DFT results

At the RPBE + dilute-defect thermodynamics level, the Au-Al compound AuAl in P21/m, No. 11 (Al excess of 0.2 at.%, monoclinic cell setting with β = 92°) (remark: the same calculation in r2SCAN missed its lab check on diffusion in compounds; a lower path may exist) shows an effective activation energy at 300 °C of diffusion by the Au vacancy, formation plus migration (across (001)) of 1.38 eV, an effective activation energy at 300 °C of diffusion by the Al antisite-vacancy pair, formation plus migration (across (001)) of 1.25 eV, an effective activation energy at 300 °C of diffusion by the Au antisite-vacancy pair, formation plus migration (across (001)) of 3.59 eV, an effective activation energy at 300 °C of diffusion by the divacancy, formation plus migration (across (001)) of 1.89 eV and an effective activation energy at 300 °C of diffusion by the Al interstitial, formation plus migration (across (001)) of 1.97 eV.